Sc2TiVO6 (R3) by SCAN (remark: not the ground state) -> largest spin moment on one atom 2.370 μB
BaCu3O4 (No. 65) by r2SCAN+D4 -> largest spin moment on one atom 0.567 μB